Computed values

formula & space group & case & functional & remark & result \\
\hline
OH/H-terminated GaAs(110) (one OH on each top-layer Ga, one H on each top-layer As) & - & - & r2SCAN ΔSCF on r2SCAN+rVV10 geometries & its lab check passed, but had no case like this; the surface is metastable, as it has a lower form; its calibration, in a metal, may not carry over & core-level Ga 2p3/2 binding energy (interior line, about 5 Å deep, from the vacuum level, calibrated to one measured line) 1121.82 eV; core-level As 3d5/2 binding energy (interior line, about 5 Å deep, from the vacuum level, calibrated to one measured line) 45.80 eV \\
gas-phase reaction Ta(nPr)Cl4 → TaHCl4 + propene & - & - & transition-state theory on ωB97M-V//PBE0-D3(BJ) & not checked against measurements; the saddle lies below the separated products & log10 of the high-pressure rate constant in s⁻¹ (200 °C) 3.1; log10 of the high-pressure rate constant in s⁻¹ (300 °C) 4.9; log10 of the high-pressure rate constant in s⁻¹ (400 °C) 6.2 \\
aqueous C3H6O3 & - & singlet, protonated at alcohol O and carboxyl O; ligand, in any protonation state: L-lactate & ωB97M-V/SMD//B3LYP-D4 with 12 explicit outer waters & - & mean total intrinsic atomic orbital charge on the outer waters 0.04 e \\
Si & - & substitutional Rh impurity, charge 0, spin 1/2, about C3v symmetry, nucleus: Si with 4 Si at 2.35 to 2.36 Å, 7.79 Å from the atom with the most spin, mean of 3 alike & PBEsol on HSE06 geometries & sensitive to the k-mesh & net spin on the atom (in its Voronoi cell) 0.015 electrons \\
gaseous SO(OH)2 & - & name: sulfurous acid & r2SCAN-D4//ωB97X-D3(BJ) & not checked against measurements & adiabatic electron affinity (the anion is in loosely held pieces) 2.00 eV; anion vertical detachment energy (the anion is in loosely held pieces) 2.20 eV \\
wet-etch step in which aqueous F⁻ breaks the Ti-N bond of TiF$_3$-NH$_2$ (a surface cluster model of surface-oxidized titanium nitride) & - & microsolvated by 3 extra waters, 1 mol/L etchant, metal binds the entering ligand first & PBE0-D3(BJ)/SMD//B3LYP-D4 & this method missed its lab check; the metal has fewer neighbors than in many solids, so may react far more easily than its film; the metal may hold too few waters; ωB97M-V's barriers on metals are below measured ones & Gibbs energy barrier at 25 °C (largest rise from the reactants or any minimum reached first) 35.8 kJ/mol; log10 of the Eyring rate per bond in s⁻¹ (25 °C, 1 mol/L of etchant) 6.5 \\
bare W(110) & - & C atom (bonded to 2 C and S, and to W of the surface) of intact adsorbed PhSH, coverage 0.88 per nm² & PBEsol ΔSCF on r2SCAN+rVV10 geometries & its lab check passed, but had no case like this; at best metastable, as a reacted form is lower & core-level C 1s binding energy (from the Fermi level, calibrated to one measured line) 284.85 eV \\
decomposition of adsorbed Rh(CO)$_4$ to adsorbed Rh(CO)$_3$ and adsorbed CO on the Rh(111) surface & - & - & harmonic transition-state theory on optB88-vdW//rev-vdW-DF2 & the same calculation in rev-vdW-DF2 missed its lab check on barriers; a ligand is bound by another atom than usual; no saddle, as the path falls straight to the products & log10 of the forward rate constant in s⁻¹ (200 °C) 12.5; log10 of the forward rate constant in s⁻¹ (300 °C) 12.5; log10 of the forward rate constant in s⁻¹ (400 °C) 12.5 \\
surface reaction c-C6(ads) → chain-C6(ads) on Mo$_3$Si(110) with Si termination & - & chain-C6: a chain of bare carbon atoms, ring-C6: a ring of bare carbon atoms & harmonic transition-state theory on r2SCAN+rVV10//rev-vdW-DF2 & the same calculation in rev-vdW-DF2 missed its lab check on barriers & log10 of the forward rate constant in s⁻¹ (200 °C) 6.2; log10 of the forward rate constant in s⁻¹ (300 °C) 7.5; log10 of the forward rate constant in s⁻¹ (400 °C) 8.4; log10 of the backward rate constant in s⁻¹ (300 °C) -1.9 \\
cubic LuPd$_3$ & Pm$\bar{3}$m & - & PBEsol + Boltzmann transport with electron-phonon scattering & the same calculation in r2SCAN missed its lab check on Hall coefficients for a constant mean free path & ordinary weak-field Hall coefficient at 295 K (negative if electron-like) 0.708 ×10⁻¹⁰ m³/C; phonon-limited Hall mobility at 295 K 6.9 cm²/(V s) \\
amorphous indium gallium zinc oxide with an atomic ratio of In:Ga:Zn = 3:1:1 & - & O atom (neighbours Zn at 1.93 Å (which has 4 O), In at 2.04 Å (4 O), In at 2.21 Å (5 O), In at 2.30 Å (5 O); 2.46 Å from the defect) at an O vacancy (charge +1; the missing O was bonded to 2 In and 1 Ga; nearest metals In at 1.7 Å, Ga at 2.0 Å, In at 2.3 Å, In at 3.0 Å and In at 3.4 Å) & LAK on r2SCAN geometries & not checked against measurements; a learned potential made the glass; it may ionize in a larger cell; this form is never the stable one in HSE06 & isotropic ¹⁷O hyperfine coupling -78.0 MHz; principal ¹⁷O hyperfine value (smallest in size) -61.0 MHz; principal ¹⁷O hyperfine value (middle in size) -61.0 MHz; principal ¹⁷O hyperfine value (largest in size) -112 MHz \\
InGaZnO$_4$ quenched into the amorphous state at 270 K ps⁻¹ & - & O atom (bonded to 2 In and 1 Ga; 3.13 Å from the defect) at an O vacancy (charge 0; the missing O was bonded to 2 In and 1 Ga; nearest metals Ga at 1.7 Å, In at 2.0 Å, In at 2.5 Å, Zn at 2.9 Å and In at 3.0 Å) & DFT-r2SCAN & such values missed their lab check; a learned potential made the glass & quadrupole coupling C_Q of ¹⁷O 4.45 MHz; field-gradient asymmetry η 0.57 \\
amorphous HfO$_2$/amorphous SiO$_2$ stack sandwiched between TiN(001) electrodes with 1.7 additional oxygen atoms/nm² & - & O atom (bonded to 3 Hf at 2.05 to 2.25 Å; 2.8 Å from the defect's centre; 4.3 Å into the amorphous HfO2 from the electrode's outer plane) at N on O's site (2.0 Å into the amorphous HfO2 from the electrode's outer plane) in a stack & LAK ΔSCF on r2SCAN geometries & atoms' shifts narrowly missed their lab check; one small model of the interface; the shift's zero is unsure by a few tenths of an eV & core-level O 1s binding-energy shift (relative to the mean line 3 to 5.5 Å from the metal in the amorphous HfO2 without the defect) -0.10 eV \\
the gas-phase dissociation MoBr2(CO)2 → MoBr2(CO) + CO & - & - & PBE0-D3(BJ)//ωB97X-D3(BJ) & not checked against measurements & bond dissociation energy at 0 K 1.93 eV \\
gaseous MnMe & - & name: methylmanganese & binary-encounter-Bethe (BEB) theory on Hartree-Fock orbitals with an ωB97M-V threshold & not checked against measurements; Hartree-Fock's electronic state may differ from DFT's; a ground state's spin is unsure & total electron-impact ionization cross section at 50 eV 7.21 Å²; total electron-impact ionization cross section at 70 eV 7.30 Å²; total electron-impact ionization cross section at 100 eV 6.95 Å²; total electron-impact ionization cross section at 200 eV 5.50 Å²; total electron-impact ionization cross section at 500 eV 3.31 Å²; total electron-impact ionization cross section at 1000 eV 2.04 Å² \\
hafnon (HfSiO$_4$) & - & Hf vacancy, charge -3, spin 1/2, about Cs symmetry, nucleus: Hf with 8 O at 1.96 to 2.36 Å, 2.35 Å from the atom with the most spin & DD-PBE0 on HSE06 geometries & this charge is never the stable one & net spin on the atom (in its Voronoi cell) -0.008 electrons \\
the gas-phase dissociation AlH3(SMe2) → AlH3 + Me2S & - & - & ωB97M-V//ωB97X-D3(BJ) & not checked against measurements & bond dissociation energy at 0 K 0.87 eV \\
sapphire (Al$_2$O$_3$) & - & C–H defect pair ($\mathrm{C_{O}}$–$\mathrm{H_{i}}$), charge +3, atom: Al with 5 O at 1.79 to 1.92 Å and 1 H at 1.82 Å, 1.8 Å from the defect & r2SCAN ΔSCF & such values missed their lab check, which had only other elements & core-level Al 2p binding-energy shift (relative to the perfect crystal) 1.48 eV; initial-state part of the Al 2p shift (relative to the perfect crystal) 1.56 eV; final-state (screening) part of the Al 2p shift (relative to the perfect crystal) -0.08 eV \\
amorphous indium gallium zinc oxide with an atomic ratio of In:Ga:Zn = 1:3:6 & - & Zn atom (neighbours O at 1.96, 2.01, 2.15, 2.20 and 2.41 Å; H at 1.81 Å; nearest metal Zn at 2.82 Å; 1.81 Å from the defect) at interstitial H (charge 0; as H on metal; nearest metals Zn at 1.8 Å, Zn at 1.8 Å, Ga at 2.9 Å, Ga at 2.9 Å and Zn at 3.2 Å) & DFT-r2SCAN & a learned potential made the glass; the structure isn't a minimum in HSE06; this form is never the stable one in HSE06 & net s spin on the atom (in its PAW sphere) -0.004 electrons; net p spin on the atom (in its PAW sphere) 0.010 electrons; net d spin on the atom (in its PAW sphere) 0.049 electrons \\
amorphous Hf2Si2O5N2 & - & reaction Si-O + HF → Si-F + H-O of one molecule with one Si-O bond, at one 1.59 Å bond picked as typical, with the attacked Si bonded to 2 O and 2 N, and the leaving O to 1 Si and 1 Hf at an angle of 171° to the bond & rev-vdW-DF2 on r2SCAN+rVV10 geometries & barely checked against measurements; a learned potential made the glass; other bonds change too; probably about 0.2 eV too low, to judge by coupled cluster on molecules; the search is unsure in glasses with a metal; includes the molecule's move from another atom, where it may react more easily; the attacked bond doesn't fully break & activation barrier (from the molecule's lowest state beside the bond) 1.42 eV \\
cubic Mo & Im$\bar{3}$m & impurity-diffusion jump of one iridium atom into a neighboring molybdenum vacancy, 2.73 Å hop along (0.5, 0.5, 0.5) in fractional coordinates & PBEsol + a wind-force scattering model & the same calculation in r2SCAN missed its lab check; its sign is often wrong in transition metals & electron-wind coefficient K, the wind's effective charge times the resistivity (negative if pushed along the electron flow) (current along the jump) -199 μΩ cm \\
rearranged configuration of a-Si$_3$N$_4$ with surface NH$_2$ and NH after HCl adsorption at 3.4 molecules/nm² & - & reaction HCl(g) → HCl(surface, split or whole), 1.16 nm² supercell & HSE06//r2SCAN+rVV10 & not checked against measurements; a rebuilt layer, which a real surface needn't reach; its edge-sharing tetrahedra may be unusually reactive; one patch of a glass that a learned potential made & mean reaction energy (from zero up to this coverage) -1.37 eV; mean reaction energy (from 1.7 per nm² up to this coverage) -1.17 eV \\
gas-phase dissociative electron attachment e⁻ + PhCHO → C7H5O (SMILES O=[C]c1ccccc1) + H⁻ & - & parent molecule: benzaldehyde & ωB97M-V//ωB97X-D3(BJ) & not checked against measurements & thermochemical threshold energy at 0 K 3.08 eV \\
β-Ga$_2$O$_3$ & C2/m & Cu dopant on a Ga site, 6-fold O-coordinated Ga site, mean distance 2.00 Å, total magnetic moment 2 μB for q = 0 and 1 μB for q = -1 & DFT-HSE06 & such values missed their lab check & emission width at 0 K (electron capture at charge 0) 0.56 eV \\
complex of O_Se and an adjacent in-plane V_Se in a free-standing 2H-phase MoSe$_2$ monolayer & - & - & DFT-HSE06 & not checked against measurements & formation energy when neutral (from O2 gas and solid Se) 1.69 eV \\
zinc-blende InAs & F-43m & La on In's site & DFT-HSE06 & this charge state isn't settled & distance from the La atom to its nearest neighbour, As (charge 0) 2.82 Å; displacement of the La atom from the lattice site (charge 0) 0.35 Å \\
SiMe3Cl adsorbed on diamond(100)-(2×1), with one H on each dimer atom & - & intact molecule, surface coverage 0.99 nm^-2 & HSE06-D3//r2SCAN+rVV10 & not checked against measurements & adsorption energy (negative if bound) -0.40 eV \\
H$_2$O$_2$(ads) → OOH(ads) + H(ads) on the Cu(111) surface & - & - & r2SCAN+rVV10//rev-vdW-DF2 & the same calculation in rev-vdW-DF2 missed its lab check; a lower path, on which other bonds change too, may exist & activation barrier from the adsorbed reactant 0.79 eV; energy of the transition state relative to the gas-phase reactant 0.25 eV \\
CH adsorbed on Pt(111) & - & supercell area of 1.29 nm² & rev-vdW-DF2 & - & mean formation energy per adsorbate (0.8 per nm², against CH4(g) and H2(g)) 0.58 eV; mean formation energy per adsorbate (2.3 per nm², against CH4(g) and H2(g)) 0.64 eV; mean formation energy per adsorbate (4.7 per nm², against CH4(g) and H2(g)) 0.81 eV; mean formation energy per adsorbate (7.0 per nm², against CH4(g) and H2(g)) 1.04 eV; mean formation energy per adsorbate (14.8 per nm², against CH4(g) and H2(g)) 1.63 eV \\
the gas-phase dissociation InMe3(NHMe2) → InMe2(NHMe2) + CH3 & - & - & r2SCAN-D4//ωB97X-D3(BJ) & not checked against measurements & bond dissociation energy at 0 K 2.55 eV \\
monoclinic ZrO2 & P21/c & N on O's site next to a vacancy of O, charge 0, spin 1/2, on the O site with 4 Zr at a mean 2.21 Å and the O site with 3 Zr at a mean 2.09 Å, about C1 symmetry, nucleus: Zr with 6 O at 2.04 to 2.27 Å, with the most spin & DFT-HSE06 & hardly checked against measurements for such a metal; much of the isotropic part may be the PAW potential's error; the isotropic part is numerically unsure by about 3 MHz; the orbital term is left out, and may be large; the isotropic part lacks core polarization & principal ⁹¹Zr hyperfine value (smallest in size) -63.9 MHz; principal ⁹¹Zr hyperfine value (middle in size) -73.0 MHz; principal ⁹¹Zr hyperfine value (largest in size) -112 MHz \\
monoclinic (P21/c) ZrO2 with uncompensated vacancies on 1.56% of the O sites & - & clamped to the polar phase's (001) plane at +2% biaxial strain, in its own lowest orientation, Zr32O63 cell & r2SCAN+rVV10 & - & mean Bader charge of Zr 2.64 e; mean Bader charge of O -1.34 e \\